First-principles data

r2SCAN+rVV10 gives a gain peak (mostly the O-H stretch of hydrogen-bonded OH bonded to Si) in the infrared difference spectrum (after less before, reacting groups only, field normal to the surface, 20 cm-1 line width) of the step O-Hf(C5H5)(NMe2)(OH)* + H2O → O-Hf(C5H5)(OH)2* + HNMe2 (earlier: HfCp(NMe2)3 binds at O-H and loses NMe2 as HNMe2, then H2O replaces the grafted group's NMe2 with OH, releasing HNMe2) on α-cristobalite SiO2(101) with 4.9 single silanols per nm² (1.6 nm² cell) (remark: such values missed their lab check in r2SCAN+rVV10; the product may have lower forms) a harmonic wavenumber of 3374 cm-1.